Hf$_3$Zr$_2$Nb$_2$N$_7$ [#160], bismuth-for-niobium substitution (Bi$_{Nb}$) (site 2 of 2), 16.7% Bi by r2SCAN → cell parameter a 3.200 Å, lattice parameter c 55.93 Å, average distance from the dopant site to its 6 nearest neighbors 2.476 Å, ΔV$_{atom}$/V$_{atom}$ 2.925 %
YFBr$_2$ [#194], atomically thin sheet, 1 layer by HSE06+D3 → VBM depth below vacuum 8.35 eV
TaW2Al [Immm] by r2SCAN (remark: doubtful: this method may have relaxed the cell to another structure than the given one) → B$_0$ 224 GPa
AuCu$_3$ [#139] by r2SCAN → cell parameter a 3.742 Å, lattice parameter c 7.449 Å
Na$_2$UO$_3$ [#12] by r2SCAN → magnetic moment per atom 0.33 μB per atom
Cs$_2$VBr$_6$ [#225], indium-for-vanadium substitution (In$_{V}$), 1 in 4 by r2SCAN+rVV10 → cell spin magnetic moment 2 μB, highest spin magnetic moment among all atomic sites 0.884 μB
RuBiO$_4$ [#63] by SevenNet-0 (machine-learned potential) → B$_0$ 95 GPa
VMo [P4/nmm], (110) surface, 10.8 Å film by HSE06 → electronic density of states near the Fermi level (within about 0.2 eV) 0.652 states/eV per atom
TiMoN(110) slab [#109], 4.4 Å film by WC → electron work function 3.28 eV
Ni$_5$Cu(101) slab [#123], 9.6 Å film by HSE06 → electronic density of states near the Fermi level (within about 0.2 eV) 0.321 states/eV per atom, spin polarization ratio near the Fermi energy -23.71 %, highest spin magnetic moment among all atomic sites 1.084 μB
V$_4$TiNbGa$_4$ [#83] by PBEsol → electronic density of states near the Fermi level (within about 0.4 eV) 0.719 states/eV per atom, highest Γ-point phonon frequency of the simulation cell 349.4 cm^-1, energy of mixing ΔE$_{mix}$ (reference states: V$_2$NbGa$_2$ and V$_2$TiGa$_2$, both in space group P4/mbm) -2.589 meV per atom
RuAgF$_6$ [#163], iridium-for-ruthenium substitution (Ir$_{Ru}$), 1 in 6 by AK13 → cell spin magnetic moment 17 μB, highest spin magnetic moment among all atomic sites 2.170 μB
In$_3$GaAl$_3$P$_7$ [#160] by HSE06 → computed widest gap in the density of states around E$_F$ 1.845 eV, computed highest occupied to lowest unoccupied eigenvalue gap 1.845 eV
Mg$_5$Cd$_3$S$_8$ [#81], neutral cadmium antisite on the magnesium site (Cd$_{Mg}$) (site 4 of 4), 32-atom cell by r2SCAN → computed widest gap in the density of states around E$_F$ 2.850 eV, computed highest occupied to lowest unoccupied eigenvalue gap 2.850 eV
TaW$_2$Mo$_2$(0001) slab [#166], 13.7 Å film by HISS → electron work function 4.16 eV
Rb2LiCrBr6 [P-3m1], K substituting for Rb, 1 in 6 by HLE17 → cell spin magnetic moment 9 μB, highest spin magnetic moment among all atomic sites 3.358 μB